First-principles data

At the r2SCAN level, CaIrO3-type Al2O3 (space group Cmcm) shows a me* of 0.38 m₀. According to LDA, MgGeP2 (space group I-42d) (remark: doubtful) has a me* of 0.34 m₀. At the r²SCAN+D3(BJ) level, AuCl3 (space group P2_1/c) (+1% equibiaxial strain in (001)) shows a me* of 2.03 m₀. At the HSE06 level, YCuS2 (space group C2/m) shows a me* of 0.83 m₀. According to mBJ, Li2Ba2AsBi (space group P-6m2) (fixed Li2Ba2SbBi cell) has a me* of 0.44 m₀. At the r2SCAN level, wolframite-type NiWO4 (+3% uniaxial deformation along [010]) shows a me* of 1.09 m₀. At the OFR2 level, In2Al3As3P2 (space group Imm2) shows a me* of 0.13 m₀. At the LDA level, a freestanding sheet of PbFBr shows a me* of 0.42 m₀.